## clean β-Si3N4(10-10) slab, C atom (in C6H6N; bonded to H and 2 C, and to Si of the surface) of reacted aniline (split into C6H6N (on Si) and H (on N)), at a coverage of 0.76/nm²
r2SCAN ΔSCF on r2SCAN+rVV10 geometries results
remark: not checked against measurements; other products may be lower
initial-state part of the C 1s shift (relative to C bonded to H and 2 C in gaseous aniline, C-C 1.39 to 1.40 Å): 2.77 eV

## hydroxylated (-111) surface of monoclinic HfO2 with 2.3 terminal and 2.3 bridging OH groups per nm², C atom (bonded to 2 H and 2 F) of intact adsorbed CH2F2, at a coverage of 0.76/nm²
r2SCAN ΔSCF on r2SCAN+rVV10 geometries results
remark: not checked against measurements
initial-state part of the C 1s shift (relative to C bonded to 2 H and 2 F in gaseous CH2F2): 0.36 eV

## structurally distorted (100)-oriented cubic TaN with a bare surface, C atom (bonded to H, 2 C and Ru; one of 6 alike) of intact adsorbed Ru(EtCp)2, at a coverage of 0.65/nm²
r2SCAN ΔSCF on r2SCAN+rVV10 geometries results
remark: not checked against measurements; the thin slab distorts; the surface is metastable, as it has a lower form; a lower magnetic state wasn't used; partly dissociated, with a bond stretched by over 18%; the slab is probably too thin, so it may be 0.4 eV off; a bond of the surface opens
initial-state part of the C 1s shift (relative to C bonded to H, 2 C and Ru in gaseous Ru(EtCp)2, a mean over 6 such atoms, after adding the adsorbate-free surface's work function): 0.05 eV

## clean (10-10)-oriented GaN surface, C atom (bonded to O and 2 C) of intact adsorbed acetylacetone (enol), at a coverage of 1.01/nm²
r2SCAN ΔSCF on r2SCAN+rVV10 geometries results
remark: not checked against measurements; at best metastable, as a reacted form is lower
initial-state part of the C 1s shift (relative to C bonded to O and 2 C in gaseous Hacac, 1.25, 1.43 and 1.50 Å from its heavy neighbours): 1.01 eV

## α-Al2O3 (R-3c), C on Al's site next to La on Al's site, charge +1, atom: C with 3 O at 1.29 to 1.30 Å and 1 La at 3.26 Å, part of the defect
r2SCAN ΔSCF results
remark: such values missed their lab check
initial-state part of the C 1s shift (relative to C on Al's site at charge +1): -0.02 eV

## bare Ir(111), C atom (in C5H7CuO2; bonded to O and 2 C; one of 2 alike) of the adsorbed product of the step Cu(acac)2 → Cu(acac)* + acac*, coverage 0.98 per nm²
r2SCAN ΔSCF on r2SCAN+rVV10 geometries results
remark: not checked against measurements; the product may have lower forms
initial-state part of the C 1s shift (relative to C bonded to 4 H in gaseous CH4, after adding the adsorbate-free surface's work function): 4.21 eV